Calculated properties

compound	symmetry	theory	formation energy per atom [eV per atom]
Ge₃Pb₃C₂	Pmm2, no. 25	PET-OMat-S (machine-learned potential)	0.56
GaAl4BAs6	Cm	PET-MAD-S 1.6 (machine-learned potential)	-0.39
YTi2	R-3m	optB86b-vdW	0.25
Zr₄CN₃	Pm3̄m, no. 221	HSE06	-1.67